formula & symmetry & system & functional & result \\
\hline
Cu2HgGeSe3Te & Cm, #8 & ε_[010] = +1.2%, uniaxial & PET-MAD-S 1.6 (machine-learned potential) & energy relative to the unstrained structure 0.612 meV per atom; uniaxial stress (tension positive) 0.680 GPa \\
La3Pd4Cd4 & Immm, #71 & - & HSE & formation energy -0.75 eV per atom \\
Ba2SrCu3As3 & R32, #155 & ordered, space group R32, 42% unlike pairs & r²SCAN & average volume per atom 24.2 Å³/atom \\
Mn2ZnC & R-3m, #166 & - & optB86b-vdW & density of electronic states g(E) within roughly 0.2 eV on either side of the Fermi level 0.613 states/eV per atom; ⟨v_F⟩ 2.457 10⁵ m/s; electron spin polarization in an energy window around E_F -26.80 %; highest spin moment of any atom 2.198 Bohr magnetons \\